r2SCAN+rVV10//rev-vdW-DF2 predicts that the reaction Rh(MeCp)(chd)* → Rh(cyclo[CH2CHCHCHCHCH])(MeCp)* + H* on Rh(211) precovered with 7.3 CO per nm² (1.78 nm² cell, chd: 1,3-cyclohexadiene) (remark: the same calculation in rev-vdW-DF2 missed its lab check on clean surfaces' barriers; the barrier may be too low, as DFT didn't follow the whole path; the slab's lower magnetic state isn't used) has an E_a from the adsorbed reactant of 0.75 eV and an apparent activation barrier, referenced to the gas-phase reactant of -2.15 eV.
HSE gives interstitial Fe in zinc-blende GaAs [F-43m] (charge +2, spin 2, about C3v symmetry, nucleus: Ga with 4 As at 2.44 to 2.51 Å, 5.12 Å from the atom with the most spin) a ∫(ρ↑ − ρ↓) dV over the atom's Voronoi cell of -0.006 electrons, an integrated s spin density inside the atomic PAW sphere of -0.002 electrons, a l = 1 component of the spin population in the atom's PAW sphere of -0.006 electrons and a N_d↑ − N_d↓ in the atom's PAW sphere of 0.001 electrons.
LAK on r2SCAN geometries predicts that a Zn atom (bonded to 4 O; 3.54 Å from the defect) at an O vacancy holding one H (charge +1; as H on metal; the missing O was bonded to 3 In and 1 Zn; nearest metals Zn at 1.9 Å, In at 2.1 Å, In at 2.2 Å, In at 2.8 Å and Zn at 3.0 Å) in amorphous InGaZnO_x (In/Ga/Zn molar ratio 5/1/3) (remark: such values missed their lab check; a learned potential made the glass) has a ⁶⁷Zn quadrupolar coupling constant C_Q of 28.0 MHz.
r²SCAN gives a Zn atom (neighbours O at 1.90, 1.93 and 2.01 Å; nearest metal Ga at 3.18 Å; 2.15 Å from the defect) at an O vacancy holding one H (charge 0; as H on metal; the missing O was bonded to 1 In, 1 Ga and 1 Zn; nearest metals Ga at 1.8 Å, Zn at 2.2 Å, In at 2.5 Å, Zn at 3.2 Å and Ga at 3.2 Å) in amorphous InGaZnO_x (In/Ga/Zn molar ratio 1/2/1) (remark: not checked against measurements; a learned potential made the glass; the isotropic part lacks core polarization; this form is never the stable one in HSE06) an isotropic ⁶⁷Zn hyperfine coupling constant of 40.1 MHz, a smallest-magnitude principal value of the ⁶⁷Zn hyperfine tensor of 35.7 MHz, a ⁶⁷Zn hyperfine principal value (intermediate in magnitude) of 38.2 MHz and a ⁶⁷Zn hyperfine tensor eigenvalue of greatest magnitude of 46.6 MHz.
r2SCAN+rVV10 gives a single gallium atom on the ruthenium (0001) surface covered by a full monolayer of hydrogen at fcc hollow sites a d_TS(ad–H), shortest, lowest-barrier hop of 2.17 Å, a transition-state height above the clean surface's topmost atom, for the lowest-barrier hop of 1.61 Å, a Bader charge at the transition state of the lowest-barrier hop of 0.49 e and an adatom spin moment magnitude (Hirshfeld) at the lowest-barrier hopping saddle point of 0.00 Bohr magnetons.
r2SCAN on r2SCAN+rVV10 geometries gives a C atom (bonded to 3 H and C; C-C 1.47 Å) of intact adsorbed acetylacetone (enol) on partially F-terminated AlN(0001) (three F to every four top Al atoms) (coverage 1.00 × 10¹⁴ cm⁻²) (remark: the slab has an unscreened polarization field; a bond of the surface opens) a ground-state partial charge on C from Bader analysis of -0.07 e, a final-state Bader charge of C, including the core-hole charge of -1.16 e and a Bader electron gain ΔN of the adsorbate in response to core ionization (overestimates the transferred charge) of 0.10.
ωB97X-D3(BJ) gives the protolytic elimination of HBr from Ti(CH3O)Br3 + CH3OH to form Ti(CH3O)2Br2 in the gas phase a ΔS‡(298 K, 1 bar) relative to separated reactants on the singlet surface of -158.9 J/(mol K) and a ΔZPVE from the separated reactants to the singlet TS of -11.1 kJ/mol.
PBE0-D3(BJ)/SMD//B3LYP-D4 predicts that the wet-etch step in which aqueous H2O2 breaks the Sn-O bond of the SnO2 cluster model Sn(OH)F2-OSn(OH)3 while keeping its own O-O bond (plus 3 explicit H2O, etchant conc. 1 M, route beginning with attachment of the incoming group to the metal) (remark: this method missed its lab check; no saddle was found, so a constrained structure stands in for it; includes the metal's uptake of water; the metal may hold too few waters; forms with a further bridge, which can be much lower, were left out) has a Gibbs energy of the Sn–O cleavage/H-transfer transition state TS2 at 25 °C relative to the reactants at infinite separation of -61.3 kJ/mol.
r²SCAN predicts that an O atom (neighbours Ga at 1.85 Å (which has 4 O), Ga at 1.87 Å (5 O), Zn at 1.98 Å (4 O); 3.85 Å from the defect) at interstitial H (charge -1; as H on metal; nearest metals Ga at 1.6 Å, Ga at 2.0 Å, Ga at 2.5 Å, Ga at 3.1 Å and Zn at 3.4 Å) in amorphous Ga-Zn oxide (Ga:Zn = 2:1) (remark: such values missed their lab check; a learned potential made the glass; usually not the lowest form at this charge) has a ¹⁷O quadrupole coupling constant (C_Q) of 2.74 MHz and a quadrupolar asymmetry parameter η_Q of 0.80.
PBEsol ΔSCF on r2SCAN+rVV10 geometries gives a Ni atom (bonded to 4 C, and to Si and 2 Ni of the surface) of intact adsorbed Ni(CO)4 on bare, unpassivated NiSi(010) (space group No. 62, Pnma setting, b shortest) (coverage 0.89 × 10¹⁴ cm⁻²) (remark: its lab check passed, but had no case like this; the thin slab distorts; the surface is metastable, as it has a lower form; partly dissociated, with a bond stretched by over 18%; at best metastable, as a reacted form is lower; less sure for a transition metal in a compound) a Ni 2p3/2 chemical shift referenced to the substrate's own Ni 2p3/2 line of 0.38 eV.
one-shot HSE06 on r2SCAN+rVV10 orbitals and geometries predicts that a free-standing HfO2 slab (parent phase: tetragonal P42/nmc, orientation: (112), cation layers: 8) (indices w.r.t. 3.6×3.6×5.2 Å cell, O swapped for 2 F on both sides, 3× per side per 36 Å²) (remark: not checked against measurements; it may have no barrier to the lower form; only metastable) has a surface formation energy (mean of both faces, relative to the crystal and free HF and H2O at 0 K) of -0.96 J m-2 and a formation energy relative to bulk monoclinic P21/c and gas-phase HF and H2O at 0 K of -116.4 meV per cation.
HSE predicts that F_O-F_O in quartz-type GeO2 (charge -1, spin 1/2, about C1 symmetry, nucleus: O with 2 Ge at 1.72 to 1.82 Å, 4.06 Å from the atom with the most spin) (remark: this charge is never the stable one) has a principal component of A(¹⁷O) with the smallest absolute value of -36.3 MHz, a ¹⁷O principal hyperfine coupling constant (middle by magnitude) of -37.1 MHz, a ¹⁷O HFC principal value A_ii (greatest in magnitude) of -72.8 MHz and a core correction A_1c to the ¹⁷O Fermi-contact hyperfine coupling of 9.32 MHz.
r2SCAN on r2SCAN+rVV10 geometries predicts that a surface Mo atom (bonded to 10 Mo, and to 2 C of the adsorbate; 0.1 Å above the adsorbate-free surface's top heavy atom; one of 4 alike) beside reacted Hf(MeCp)2Me(OMe) (rearranged) on bare (110)-oriented molybdenum surface (coverage 0.65 × 10¹⁴ cm⁻²) (remark: other products may be lower) has a ground-state partial charge on Mo from Bader analysis of 0.25 e, a final-state Bader charge of Mo, including the core-hole charge of -0.20 e and an initial-state Mo 3d5/2 CLS range over like atoms (max − min) of 0.37 eV.
r²SCAN predicts that interstitial H near the interface of SiO2 on relaxed Si0.25Ge0.75(001) (1.5 Å into the amorphous SiO2 from interface 2, bonded to 1 O at charge +1, bonded to 1 Si at charge -1, Fermi level at the VBM of Si0.25Ge0.75, against H2 molecules) (remark: one site in one model; not checked against measurements) has a formation energy, charge state +1 of 1.27 eV.
HSE gives Al_i in periclase (MgO) (minimum-energy geometry along the jump path) (remark: not checked against measurements) a lowest of the three principal elastic dipole components, charge +1, Fermi level pinned to the VBM (positive = lattice dilation) of 23.6 eV, a median eigenvalue of P_ij for q = +1 and E_F = E_v (positive = lattice expansion) of 23.6 eV and a highest principal component of the elastic dipole tensor, P_max (charge state +1, Fermi level at the valence band maximum, positive for expansion of the host) of 43.1 eV.
PBEsol on rescaled r2SCAN geometries predicts that an unsupported 1.32-nm-thick nanosheet with (100) faces, made of TaN [#225] (6-layer slab at 300 K, current in the [011] direction) (remark: not checked against measurements) has a ballistic conductance per unit width for a Fermi level shift of -0.2 eV of 22.0 G₀/nm, a ballistic conductance per unit width for a Fermi level shift of -0.1 eV of 21.6 G₀/nm, a ballistic conductance per unit width for a Fermi level shift of +0.1 eV of 20.6 G₀/nm and a ballistic conductance per unit width for a Fermi level shift of +0.2 eV of 20.4 G₀/nm.
LDA gives SrZrO3 (perovskite, 8 f.u. cell, 1 Ce in place of Zr) (P-1 phase, no external stress, a ≤ b ≤ c in pseudocubic notation) (remark: not checked against measurements) a lattice parameter a of 4.070 Å, a cell length b of 4.081 Å, a unit-cell edge length c of 4.084 Å, a volume per formula unit of 67.83 Å^3, an average cation–anion–cation bond angle between linked octahedra of 152.7 deg and a maximum angular distortion of the unit cell from 90° of 0.8 deg.
r2SCAN+rVV10 gives the reaction Ga-O + HCl → Ga-Cl + H-O of one molecule with one Ga-O bond in amorphous-phase InGaZnO4 (one Ga–O site (1.87 Å) chosen for a low transition state, Ga attacked and bonded to 5 O, O leaving and bonded to 2 Ga and 1 Zn at 115° and 123° to the bond, measured in the product) (remark: a learned potential made the glass; other bonds change too; the molecule falls apart with no barrier; the attacked bond doesn't fully break) a Ga···O separation of the attacked centre and the leaving atom of 1.95 Å, an interatomic distance from the attacked Ga center to the Cl of the reacting molecule of 2.71 Å, a r(Cl_mol···H_transferred) of 2.88 Å and a d(O_leaving–H_transferred) of 1.06 Å.
GGA-PBEsol predicts that monoclinic Hf0.5Zr0.5O2, space group P21/c, with Mg on 6.25% and W on 6.25% of cation sites (cell and ions relaxed to zero stress, single Hf14Zr14Mg2W2O64 SQS cell) (remark: not checked against measurements) has a pseudocubic lattice parameter, shortest axis of 5.098 Å, an intermediate-length cell edge in the pseudocubic setting of 5.170 Å and a long-axis lattice parameter of the pseudocubic cell of 5.268 Å.
HSE predicts that In on Sn's site in rutile SnO2 [P42/mnm] (charge 0, spin 1/2, about Cs symmetry, nucleus: Sn with 6 O at 2.04 to 2.08 Å, 4.89 Å from the atom with the most spin, mean of 2 alike) (remark: the isotropic part lacks core polarization) has a smallest-magnitude principal value of the ¹¹⁹Sn hyperfine tensor of 11.6 MHz, an intermediate-magnitude principal component of the tin-119 hyperfine interaction of 13.5 MHz and a largest-magnitude principal value of the ¹¹⁹Sn hyperfine tensor of 13.6 MHz.
r2SCAN with semicore states gives an O atom (bonded to 1 In and 2 Ga at 1.83 to 2.14 Å) in amorphous indium-gallium oxide (1:1 In:Ga) (melt-quench model no. 5, without defects) (remark: such values missed their lab check; a learned potential made the glass) a ¹⁷O quadrupole coupling constant (C_Q) of 5.47 MHz.
r2SCAN+rVV10 gives initially bare rutile TiO2(110), after replacing 5.2 O per nm² by 2 Br each (1.15 nm² cell) (remark: a rebuilt layer, which a real surface needn't reach; from a provisional projection; sensitive to the slab's thickness) a mean Br-Ti ICOHP for added Br bonded to 2 Ti of -2.57 eV and an avg. Br-Ti bond order from ICOBI, added Br on 2 Ti of 0.51.
rev-vdW-DF2 gives an ordered monolayer of the carboxylic acid C7H5F9O2 (R-COOH → RCOO* + ½ H2, R = 1H,1H,2H,2H-perfluorohexyl) on bare (110)-oriented tungsten surface (areal density 2.36 nm⁻², 1-molecule supercell) (remark: this kind of calculation missed its lab check; such changes were mostly too negative; a carboxylate has bent over, and binds through its carbon too) a work function shift ΔΦ on coating of 0.26 eV.
HISS predicts that an As vacancy near the interface of pseudomorphic In0.5Al0.5As on In0.5Ga0.5As(001) (6.6 Å into the In0.5Ga0.5As from interface 1, at a site bonded to 2 Ga + 2 In) (remark: one site in one model; not converged with the cell's size; the same calculation in HSE06 missed its lab check) has a Hubbard U of the defect level, U_eff, with q = 0 as the middle charge state of -0.04 eV and a Hubbard U of the defect level, U_eff, with q = -1 as the middle charge state of 0.48 eV.
HSE06 on r2SCAN geometries gives an O atom (bonded to 1 In and 2 Ga; 2.88 Å from the defect) at an O vacancy holding two H (charge 0; as two H on metals; the missing O was bonded to 2 In and 2 Ga; nearest metals Ga at 1.8 Å, In at 2.3 Å, Ga at 2.5 Å, In at 2.6 Å and Ga at 3.5 Å) in amorphous indium-gallium oxide (3:1 In:Ga) (remark: such values missed their lab check; a learned potential made the glass) a ¹⁷O quadrupole coupling constant (C_Q) of 3.88 MHz.
r²SCAN gives Si_Mo in Mo3Al [#223] (chemical-potential range limited by precipitation of the pure elements or by vacancies forming spontaneously, without other compounds as competing phases) (remark: not checked against measurements) a dissolution energy of Si from bulk Si (Mo-rich) of 1.08 eV and a dissolution energy of Si from bulk Si (Al-rich) of 0.74 eV.
r²SCAN gives an Si-site P substitution at the coincidence interface joining tetragonal WSi2(110) to Si-terminated 3C-SiC(111) (one solute atom per 0.71 nm², with SiC strained -1.7% and -2.5% to fit a 4:9 surface-cell match at 0.2° rotation) (remark: not checked against measurements; an idealized interface, with no sites tried inside the SiC) an E_seg,min (from a substitutional site in bulk WSi2, negative if bound) of -1.16 eV.
r2SCAN+rVV10 gives an F atom (in F3S; bonded to S; F-S 1.75 Å; one of 2 alike) of reacted SF6 (split into F3S (on Ge), F (on Ge) and 2 × F (on Si)) on clean Si0.5Ge0.5(100)-p(2×2) with buckled dimers (coverage 0.82 × 10¹⁴ cm⁻²) (remark: one random arrangement of the alloy; other products may be lower) a height along the surface normal, measured from the adsorbate-free slab's topmost heavy atom of 0.8 Å.
r2SCAN on r2SCAN+rVV10 geometries predicts that the reaction Hf-O + HCl → Hf-Cl + H-O of one molecule with one Hf-O bond in amorphous-phase HfAl2O5 (lowest of all such bonds tested) (remark: the same calculation in r2SCAN+rVV10 missed its lab check on reaction energies; a learned potential made the glass; the search is unsure in glasses with a metal; the attacked bond doesn't fully break) has a reaction energy ΔE referenced to the isolated molecule and the bare glass, negative if favorable of -0.36 eV.
r2SCAN+rVV10 predicts that the reaction Si2H6(g) → Si2H5* + H* (dissociative adsorption) at two top atoms that face each other across a trough (bare Si and bare Si) on otherwise H-covered Si(110) (1.25 nm² cell) has a zero-point vibrational contribution to the activation energy out of the adsorbed precursor state of -0.06 eV, a zero-point energy correction to the transition-state energy relative to the separated reactants of -0.06 eV, a ZPE correction to the adsorption energy of the unreacted adsorbed state of 0.00 eV and a zero-point correction to ΔE_rxn, from the separated reactants to the product of 0.06 eV.
GGA-PBEsol predicts that diffusion of the pair of substitutional Ta and a vacancy on Si sites in bulk tetragonal MoSi2 (remark: the same calculation in r2SCAN missed its lab check) has an activation energy for migration of 1.24 eV.
r2SCAN+rVV10//rev-vdW-DF2 gives the surface reaction CHOH* → COH* + H* on aluminum-terminated D023-ZrAl3(110) (remark: not checked against measurements) a reaction energy for separately adsorbed reactants and products of 0.45 eV.